Computed values

monoclinic barium thiocyanate (space group C2/c, no. 15), gap: HSE06, wavelength: 589, thickness: 500 | an independent-particle absorption spectrum (r2SCAN, shifted to HSE06's gap) | ν<sub>d</sub>: 22.8
NaInZrBr6 (space group R3), gap: HSE06, wavelength: 589, thickness: 500 | an independent-particle absorption spectrum (r2SCAN, shifted to HSE06's gap) | ν<sub>d</sub>: 4.8
orthorhombic gallium antimonate (space group P2<sub>1</sub>2<sub>1</sub>2, no. 18), gap: HSE06, wavelength: 532, thickness: 500 | an independent-particle absorption spectrum (r2SCAN, shifted to HSE06's gap) | ν<sub>d</sub>: 32.8
AgSiF5 (space group I-4, tetragonal), gap: HSE06, wavelength: 589, thickness: 500 | an independent-particle absorption spectrum (r2SCAN, shifted to HSE06's gap) | ν<sub>d</sub>: 85.1
orthorhombic Li<sub>3</sub>AgS<sub>2</sub> (space group Ibam, no. 72), gap: HSE06, wavelength: 589, thickness: 500 | an independent-particle absorption spectrum (r2SCAN+rVV10, shifted to HSE06's gap) | ν<sub>d</sub>: 16.2
AlSnSbO6 (space group P312), gap: HSE06, wavelength: 589, thickness: 500 | an independent-particle absorption spectrum (r2SCAN, shifted to HSE06's gap) | ν<sub>d</sub>: 37.3
monoclinic InZrCl<sub>4</sub>F (space group C2/m, no. 12) | an independent-particle absorption spectrum (r2SCAN+rVV10, shifted to G0W0's gap) | ν<sub>d</sub>: 29.0 | spread in the absorption edge across light polarizations: 0.27 eV | α(230 nm): 27.43 per μm | birefringence at 230 nm: 0.742 | refractive index n (λ = 230 nm): 1.89 | calculated offset of the absorption edge above E<sub>g</sub>: 0.40 eV
Ge2SiC3 (space group Cmc21), gap: HSE06, wavelength: 589, thickness: 500 | an independent-particle absorption spectrum (r2SCAN, shifted to HSE06's gap) | ν<sub>d</sub>: 26.5